| Crystal | Case | Theory | Remark | Result |
|---|---|---|---|---|
| InGaZnO4 in the amorphous phase | O atom (bonded to 1 In, 1 Ga and 2 Zn; 2.89 Å from the defect) at interstitial H (charge -1; as a hydroxyl; nearest metals Ga at 2.4 Å, Ga at 2.5 Å, Ga at 2.7 Å, In at 2.8 Å and Ga at 2.9 Å) | HSE06 on r2SCAN geometries | such values missed their lab check; a learned potential made the glass; it may ionize in a larger cell; metals trap two of the electrons, and in HSE06 such forms are almost never as stable as charge +1 | NQCC C_Q for ¹⁷O -2.95 MHz |
| SiO2 glass | reaction Si-O + H2S → Si-SH + H-O of one molecule with one Si-O bond, at one 1.61 Å bond picked as typical, with the attacked Si bonded to 4 O, and the leaving O to 2 Si at an angle of 158° to the bond, in the product | r2SCAN+rVV10 | a learned potential made the glass | Bader charge on the attacked Si atom 3.13 e; Bader charge of the leaving oxygen -1.46 e; QTAIM charge of the molecule's S atom -0.65 e; net atomic charge of the transferred H from Bader analysis 0.64 e |